Computed values

Mn replacing Si in zinc-blende SiC (3C polytype, charge +1, spin 1, about Td symmetry, nucleus: Si with 4 C at 1.88 to 1.89 Å, 5.35 Å from the atom with the most spin, mean of 12 alike) was studied in PBEsol on HSE06 geometries (remark: may be spin-contaminated; the isotropic part lacks core polarization), where its Si-29 contact hyperfine constant equals -0.35 MHz and its A_dip(²⁹Si) (A∥ = A_iso + 2A_dip) equals -0.13 MHz.